Calculated properties

At the binary-encounter-Bethe (BEB) theory on G0W0 levels//ωB97X-D3(BJ) level, gaseous HfF4(AsH3) (name: (arsine)tetrafluorohafnium) (remark: not checked against measurements) shows a maximum total ionisation cross section by electron impact of 12.8 Å² and an electron energy E_max at peak ionization cross section of 96 eV.
At the binary-encounter-Bethe (BEB) theory on Hartree-Fock orbitals with an ωB97M-V threshold level, gaseous SiMe2I (name: iododimethylsilicon) (remark: this method missed its lab check) shows a maximum total ionisation cross section by electron impact of 14.5 Å².
At the binary-encounter-Bethe (BEB) theory on G0W0 levels//ωB97X-D3(BJ) level, gaseous AsCl2(NiPr2) (name: dichloro(diisopropylamino)arsine) (remark: this method missed its lab check) shows a maximum total ionisation cross section by electron impact of 30.5 Å².
According to binary-encounter-Bethe (BEB) theory on G0W0 levels//ωB97X-D3(BJ), gaseous SiClI2 (name: chlorodiiodosilyl radical) (remark: this method missed its lab check) has a maximum total ionisation cross section by electron impact of 17.7 Å².
According to binary-encounter-Bethe (BEB) theory on G0W0 levels//ωB97X-D3(BJ), gaseous Cr(CO)3 (name: tricarbonylchromium) (remark: not checked against measurements; a ground state's spin is unsure) has a maximum total ionisation cross section by electron impact of 14.0 Å² and an electron energy E_max at peak ionization cross section of 90 eV.
At the binary-encounter-Bethe (BEB) theory on G0W0 levels//ωB97X-D3(BJ) level, gaseous PhOMe (name: anisole) (remark: this method missed its lab check) shows a maximum total ionisation cross section by electron impact of 18.6 Å².
At the binary-encounter-Bethe (BEB) theory on Hartree-Fock orbitals with an ωB97M-V threshold level, gaseous SiMe (name: methylsilicon) (remark: this method missed its lab check) shows a maximum total ionisation cross section by electron impact of 7.42 Å².
At the binary-encounter-Bethe (BEB) theory on G0W0 levels//ωB97X-D3(BJ) level, gaseous Se(OH)(OtBu) (name: (tert-butoxo)(hydroxo)selenium) (remark: this method missed its lab check) shows a maximum total ionisation cross section by electron impact of 19.4 Å².